O vacancy with 2 added H atoms near the amorphous La2O3/amorphous SiO2 interface, 0.5 angstroms inside the La2O3 (amorphous) from interface 1
functional: TASK
remark: one site in one model; one charge is only metastable; the passivant doesn't stay bonded at the defect; includes a wider rearrangement of the stack; an unsure charge correction; the same calculation in HSE06 missed its lab check
thermodynamic charge-state transition energy (+3/+2) measured from the valence band top of amorphous La2O3: -0.40 eV